1. amorphous HfO2 film surface with an areal OH density of 6.7/nm², ethanol adsorbed, lateral cell area: 1.19 nm²: r2SCAN+rVV10 (remark: one patch of a glass that a learned potential made) minimum O(molecule)–Hf(surface) distance 2.28 Å, minimum H(molecule)–O(surface) distance 1.73 Å, maximum O-H bond elongation upon adsorption 4 %, net Bader charge on the adsorbed molecule 0.01 e